ZrTaC₂ in P4/mmm was studied in DFT-PBEsol, where its density of electronic states g(E) within roughly 0.2 eV on either side of the Fermi level equals 0.283 states/eV per atom, its mean magnitude of the group velocity on the Fermi surface equals 7.520 10⁵ m/s, its isotropic shear modulus μ (Hill approximation) equals 206.7 GPa, its Young's modulus (Voigt–Reuss–Hill average) equals 500.7 GPa, its C11 equals 546.9 GPa and its C12 equals 199.4 GPa. Within DFT (LDA), TiAu₂ in I4/mmm ((001) biaxial strain, ε = +0.8%) is found to have a density of electronic states g(E) within roughly 0.2 eV on either side of the Fermi level of 0.706 states/eV per atom, a mean magnitude of the group velocity on the Fermi surface of 1.562 10⁵ m/s and a largest local magnetic moment (spin contribution) of 0.000 μ_B. Within DFT-r2SCAN, CrMoN₂ in P3̄m1 is found to have a density of electronic states g(E) within roughly 0.2 eV on either side of the Fermi level of 0.623 states/eV per atom. Within PBEsol+D3(BJ), ordered Cd₀.₅Zn₀.₅Te in R3̄m is found to have a density of electronic states g(E) within roughly 0.2 eV on either side of the Fermi level of 0.485 states/eV per atom and a mean magnitude of the group velocity on the Fermi surface of 5.363 10⁵ m/s.